compound; symmetry; case; theory; remark; result
Fe₂MnNi₂Pt; P4mm, #99; -; DFT-r2SCAN; "not the ground state; doubtful: it includes the strain energy of another functional's geometry"; formation enthalpy -0.19 eV per atom
TiS2I2; P-1; sheet, 2 layers; vdW-DF-C09; -; ionisation energy 5.77 eV
Mo₂Se₄Te₂Zr; Cm, #8; -; HSEsol; -; electronic DOS in a window of about ±0.2 eV centered on the Fermi energy 0.356 states/eV per atom
FeNi₅; Amm2, #38; substitutional Pt impurity at the Fe site (PtFe), 1 of 6 replaced; DFT-r2SCAN; -; "a-axis length 4.059 Å; lattice parameter b 2.483 Å; unit cell dimension c 12.92 Å; doped-site bond distance d_avg, averaged over the 12 nearest neighbours 2.530 Å; per-atom volume change ΔV/V0 1.297 %"
SnGe3S2Se2; R3m; neutral Sn-on-Ge antisite (site 2 of 3), 32-atom cell, from the pure elements; PET-MAD-S 1.6 (machine-learned potential); doubtful: it relaxed to a cell whose proportions differ from the given one's by over 8%; formation energy E_f -0.37 eV
Zr3Au2Zn4; C2/m; (001) surface, 7.0 Å film; optB88-vdW; -; E_vac − EF 3.84 eV
Cu5Al2Si; I4/mmm; (100) surface, 3.8 Å film; DFT-r2SCAN; -; electronic DOS in a window of about ±0.2 eV centered on the Fermi energy 0.433 states/eV per atom
GeSc₅Se₅; C2/m, #12; -; HSE12s; -; theoretical band gap 0.00 eV
Ge₇Si₂Sn₃; Cm, #8; neutral Sn monovacancy (VSn) (site 2 of 3), calculated in a cell of 36 atoms; DFT-r2SCAN; -; electronic DOS in a window of about ±0.4 eV centered on the Fermi energy 0.180 states/eV per atom
AlCoF₆; R-3, #148; (10-10) surface plane, 7.2-Å-thick slab; DFT-PBEsol; -; "electronic DOS in a window of about ±0.2 eV centered on the Fermi energy 0.356 states/eV per atom; spin polarization near the Fermi level -100 %; highest spin moment of any atom 3.043 Bohr magnetons"
Na3AuO2; P42/mnm; -; DFT-r2SCAN; -; formation enthalpy -1.20 eV per atom
Ge₂ScY; Pmc2₁, #26; (010) surface plane, 16.7-Å-thick slab; DFT-r2SCAN; -; electronic DOS in a window of about ±0.2 eV centered on the Fermi energy 0.587 states/eV per atom
Ag₂Se₈Sn₃; C2/m, #12; substitutional In impurity at the Sn site (InSn) (site 2 of 2), 1 of 6 replaced; DFT-r2SCAN; -; "a-axis length 12.95 Å; lattice parameter b 7.651 Å; unit cell dimension c 6.986 Å; doped-site bond distance d_avg, averaged over the 6 nearest neighbours 2.745 Å; per-atom volume change ΔV/V0 0.147 %"
ordered Li₂TlAlSe₀.₅S₃.₅; P1, #1; -; DFT-PBEsol; -; mean S–neighbor distance (4 nearest neighbors) 2.417 Å
Mo₂NbW; Immm, #71; (100) surface plane, 7.9-Å-thick slab; r2SCAN+SOC; -; theoretical band gap 0.00 eV
WCo7Rh; Imm2; -; PBEsol+DMFT; -; "largest long-lived d-shell local moment in the paramagnetic state 0.576 Bohr magnetons; largest unscreened (instantaneous) d-shell local moment 1.575 Bohr magnetons; QP mass enhancement 1.894"